HSE06 gives interstitial O in amorphous In-Zn oxide (In:Zn = 5:1) (at a site where it rests at charge 0 as a peroxide ion, with O bonded to In at 2.26 Å, In at 2.33 Å, and O bonded to Zn at 2.06 Å, In at 2.29 Å, In at 2.36 Å, Fermi level at the conduction band minimum, against ½O2) (remark: a learned potential made the glass; not checked against measurements, and a related check on crystals missed; one site in one model) a formation energy in charge state 0 of 0.37 eV and a formation energy in charge state -2 of -0.42 eV.

B3LYP-D4/C-PCM with no outer waters gives [Si(C₂H₄NO₂)₂(OH)₃]- in aqueous media (trigonal bipyramidal, singlet, ligand bound by 2 amine N; ligand, in any protonation state: glycinate) a shortest bond length from Si to the ligand's amine N of 1.977 Å, a longest bond length from Si to the ligand's amine N of 1.998 Å, a d_min(Si–OH) of 1.643 Å and a longest Si–OH bond of 1.663 Å.

rev-vdW-DF2//r²SCAN+rVV10 predicts that the reaction HfCl4 → HfCl3* + Cl* at a full inhibitor layer of ethanol (bound by EtOH → C2H5O* + ½ H2; 6.7 per nm²) on clean (110) surface of tungsten (supercell area of 1.48 nm²) (remark: not checked against measurements; includes a rearrangement of the surface; the inhibitors move aside, over an unknown barrier; the top may be a constrained point on the way into the layer) has an apparent activation energy relative to the separated reactants of 0.92 eV and a change in transition-state energy on inhibition, inhibited minus uninhibited, most favourable site on each surface of 3.54 eV.

r²SCAN+rVV10//rev-vdW-DF2 gives cyclo[CH₂CH₂CH₂CH₂CHCH]* -> cyclo[CH₂CH₂CH₂CHCHCH]* + H* on Si-terminated Mo₃Si(110) (remark: not checked against measurements) a Δ_rE for separately adsorbed species of -0.11 eV.

r²SCAN+rVV10 gives Pb:Hf₀.₅Zr₀.₅O₂ in the antipolar Pbca phase, 6.25 cation% Pb, with compensating V_O on 3.12% of O sites (unstressed, disorder represented by a single Hf₁₅Zr₁₅Pb₂O₆₂ quasirandom cell) (remark: not checked against measurements) a min(a_pc, b_pc, c_pc) of 4.997 Å, a pseudocubic lattice parameter b_pc, with a_pc ≤ b_pc ≤ c_pc of 5.106 Å and a longest pseudocubic lattice parameter of 5.268 Å.

PBEsol on r²SCAN geometries gives Ni diffusing by the vacancy mechanism in MoSi₂ in I4/mmm (substitutional on the Si site, paired with V_Si) (remark: the same calculation in r2SCAN missed its lab check; may not be converged with the cell's size) an activation energy of diffusion at a fixed vacancy concentration of 0.83 eV.

r²SCAN ΔSCF on r²SCAN+rVV10 geometries gives a C atom (in a molecule with no bond to the surface; bonded to H, 2 C and Ru; one of 5 alike) of intact adsorbed (2,4-dimethylpentadienyl)(ethylcyclopentadienyl)ruthenium on amorphous SiO2 with 4.1 OH per nm² (coverage 0.69 per nm²) (remark: its lab check passed, but had no case like this; one small patch, and a learned potential made the glass; the surface is metastable, as it has a lower form) a C 1s core-electron binding energy (CEBE) from the adsorbate-free substrate's vacuum level on a scale anchored to one measured line of 289.90 eV.

r2SCAN gives a Zn–N defect pair (ZnSi–NSi) in Si (charge -1, C3v symmetry, atom: the defect's N, with 3 Si as neighbours) a maximum eigenvalue of the atom's 3×3 on-site Hessian block (all other atoms frozen) of 17.1 eV/Å², a second-largest eigenvalue of the single-atom Hessian (all other atoms frozen) of 16.8 eV/Å² and a smallest eigenvalue of the on-site force-constant matrix with all other atoms held fixed of 5.46 eV/Å².